First-principles data

We ran DFT-r2SCAN on Zr6AlSn (space group P-6m2, no. 187) and found that its D(EF) is 0.59 per eV per atom.

We ran DFT-r2SCAN on Zr5Bi3S (space group P63/mcm) and found that its D(EF) is 0.46 per eV per atom.